Calculated properties

Compound	Symmetry	System	Functional	E_surf [J/m2]
Rb3GeSe3	C2/c	(210) surface	r2SCAN+rVV10	0.41